Simulation summary

At the HISS level, Pd2Au5Ag2 in C2/m, #12 shows a calculated band gap E_g of 0.00 eV.
According to PBEsol+D3(BJ), Ag2SnTe3 in Fdd2 has a calculated band gap E_g of 0.00 eV. In experiments on Ag2SnTe3 (phase not stated), the band gap is 0.08 eV (electrical).
According to GGA-PBEsol, TaMn2Co3 in Cmmm, #65 has a calculated band gap E_g of 0.00 eV.
According to r²SCAN, the (11-20) surface of SrNi2Ge in R-3m (8.2 Å film) has a calculated band gap E_g of 0.00 eV.
According to HSE, the (010) surface of Pb5SnS6 in C2/m (18.7 Å film) has a calculated band gap E_g of 0.40 eV.
According to HSE, CdAs2 in Pna21 has a calculated band gap E_g of 1.59 eV. Measurements on CdAs2 (tetragonal, I4122) find a band gap of 1.0 eV.
According to mTASK, GaSF in P3m1 has a calculated band gap E_g of 5.16 eV.
At the HSE level, a (0001) film of Pt3Au2 (about 12 Å thick ({111} on the underlying cubic axes), with Cu for the outermost Pt) shows a calculated band gap E_g of 0.00 eV.
At the HSE level, the (110) surface of OsRuP4 in P2/m (7.5 Å film) shows a calculated band gap E_g of 0.00 eV.
According to r²SCAN, Au4In5Sn3 in I-42m, #121 has a calculated band gap E_g of 0.00 eV.
At the M08-SO level, SrYAuS3 in P21/m, #11 shows a calculated band gap E_g of 3.35 eV.
At the HSE06+D3(BJ) level, Nb2ReWSe8 in Cm, #8 shows a calculated band gap E_g of 0.00 eV.